Co2VGa in Fm-3m by AM05 => spin moment at the Co site 0.00 Bohr magnetons, spin moment at the V site 0.00 Bohr magnetons
Ba8NiAgAu2 in No. 10, 197Au Mössbauer effect by r²SCAN => quadrupole splitting ΔEQ of Au 0.55 mm/s, principal EFG component Vzz at the Au site 4.70 ×10²¹ V/m², EFG asymmetry parameter η at the Au site 0.81
Ba3MgNb2O9 in No. 164, Co_Mg center, at the defect's most favorable μ limit by r2SCAN with HSE06 band edges (remark: further charges may be stable) => E_form (EF at midgap) -0.01 eV
Hf2PtGe2 in No. 12 by r²SCAN => principal EFG component Vzz at the Pt site 11.8 ×10²¹ V/m², EFG asymmetry parameter η at the Pt site 0.23
Hf3O3N2 in Cm by r²SCAN => electron effective mass including polaronic renormalisation 2.4 m₀, hole polaron effective mass 3.4 m₀
Ra2SrRuO6 in Fm-3m by r²SCAN (remark: With all its spins parallel, the crystal lies 11 meV per spin above this order in r2SCAN, which is far more than in the model. So its spins don't follow the model, and none of these values can be relied on) => paramagnetic Curie–Weiss temperature 33 K
SrAuIn5 in No. 123 by r²SCAN => principal EFG component Vzz at the Au site 1.70 ×10²¹ V/m², EFG asymmetry parameter η at the Au site 0.00
a-Sb32Se68 by r2SCAN+rVV10 => mass density ρm 4.928 g/cm3, mean coordination 2.365
Mn3FeRh2As3 in No. 38 by r2SCAN+SOC => magneto-crystalline anisotropy energy density K_MCA 1.22 MJ/m³, magnetic anisotropy ΔE 0.25 meV per magnetic atom, μ₀H_a 3.8 T, magnetic hardness parameter √(K/(μ₀M_s²)) 1.52, upper limit of the energy product 132 kJ/m³
CdIr2Se4 in No. 227, 193Ir Mössbauer effect by r²SCAN => quadrupole splitting ΔEQ of Ir -1.82 mm/s, principal EFG component Vzz at the Ir site -11.8 ×10²¹ V/m², EFG asymmetry parameter η at the Ir site 0.00
Zr2CrPt in No. 123 by r²SCAN => mean spins by Hirshfeld partitioning (Cr) 1.39 μB
Cu5Mn2O10 in No. 2 by r²SCAN => bandwidth of the spin-wave dispersion 240 meV, spin-wave velocity vsw (maximum) 44 km/s, minimum magnon velocity v_min 26 km/s
AlP (110) (F-43m)/Bi2Te3 (0001) (R-3m) heterojunction by r2SCAN+rVV10 with HSE06 band edges => ΔEv (AlP relative to Bi2Te3) -0.38 eV, ΔEc (AlP relative to Bi2Te3) 1.80 eV
RuSi4P4 in No. 1 by r²SCAN => one-dimensional r.m.s. amplitude of vibration of ruthenium atoms at 0 K 0.030 Å, one-dimensional r.m.s. amplitude of vibration of silicon atoms at 0 K 0.046 Å, one-dimensional r.m.s. amplitude of vibration of phosphorus atoms at 0 K 0.044 Å
LaAsTe (100) (Pnma)/K3Sb (0001) (P6_3/mmc) heterojunction by r2SCAN+rVV10 with HSE06 band edges (remark: this method missed its lab check) => ΔEv (LaAsTe relative to K3Sb) 0.00 eV
PaOBr in No. 10 by r2SCAN+rVV10 => distance between the nearest protactinium and oxygen atoms 2.26 Å, distance between the nearest protactinium and bromine atoms 3.07 Å
Hf2Fe5GaB2 in No. 55 by r2SCAN+SOC => mL(Ga) with spins along the c direction -0.004 Bohr magnetons, local orbital moment on Hf for spin quantisation along the a axis -0.010 Bohr magnetons, local orbital moment on Ga for spin quantisation along the a axis -0.003 Bohr magnetons
Ba6PdAs2 in C2/m by r2SCAN+rVV10 => volume per atom 49.2 A^3/atom
Ca2MgMnSe4 in No. 10 by r2SCAN+SOC => magneto-crystalline anisotropy energy density K_MCA 0.022 MJ/m³, magnetic anisotropy ΔE 0.025 meV per magnetic atom
Hf2RuGa2 in P4/mbm by r²SCAN => paramagnetic Curie–Weiss temperature 126 K
Y3CuSiS7 in No. 173 by GW (G0W0@r2SCAN) => theoretical minimum vertical gap between the valence and conduction bands 3.25 eV, theoretical band gap with SOC 3.04 eV, theoretical smallest same-k valence-to-conduction gap with SOC 3.24 eV
Ba2PtGa in R3m by r2SCAN+rVV10 => total spin magnetic moment with spin-orbit coupling 0.68 μB per formula unit
Au2SnAs in R-3m, 197Au Mössbauer spectrum by r²SCAN => quadrupole splitting ΔEQ of Au 0.08 mm/s, principal EFG component Vzz at the Au site 0.73 ×10²¹ V/m², EFG asymmetry parameter η at the Au site 0.00
WRuPt4 in No. 12 by r²SCAN => EFG asymmetry parameter η at the Ru site 0.51
IrBrF2 in No. 12 by r2SCAN+rVV10 => principal EFG component Vzz at the Ir site 2.53 ×10²¹ V/m², EFG asymmetry parameter η at the Ir site 0.58, modulus of the iridium nuclear quadrupole coupling e²Qq/h 49.9 MHz, frequency of the uppermost Ir NQR line 26.3 MHz
monoclinic HfO2, K_i center, at the defect's most favorable μ limit by r2SCAN with HSE06 band edges (remark: further charges may be stable) => E_form (EF at midgap) 4.47 eV
Zr6BCl14 in No. 64 by HSE => maximum magnitude of the atomic-sphere moment μ(Zr) 0.10 Bohr magnetons
CsAgCu2Br6 in No. 2 by r2SCAN+rVV10 => E above hull 69 meV/atom, cohesive energy (E_coh) 2.81 eV/atom, DOS at EF 0.32 per eV per atom, bare electronic specific heat coefficient γ 7.5 mJ/(mol K²), mass per unit volume 4.65 g/cm3
ordered SrTe0.8S0.2 in No. 139 by HSE06+SOC => intrinsic a-axis conductivity normalised by the relaxation time τ at 900 K 1.1e-05 ×10¹⁸ per Ω m s, σcc/τ at zero doping and T = 900 K 5.6e-06 ×10¹⁸ per Ω m s
PdS2O7 in No. 14, 300 K by r²SCAN => a-axis κph within one 100 nm crystallite 2.3 W/m-K, intragranular κ_lat along the b axis (grain size 100 nm) 1.5 W/m-K, single-grain lattice thermal conductivity κl (c axis, 100 nm grain) 1.6 W/m-K
CoGe4 in No. 139 by r²SCAN => universal anisotropy index (5G_V/GR + KV/KR − 6) 0.44
NiPd4Ag in No. 123 by r2SCAN+SOC => magneto-crystalline anisotropy energy density K_MCA -0.46 MJ/m³, magnetic anisotropy ΔE -0.25 meV per magnetic atom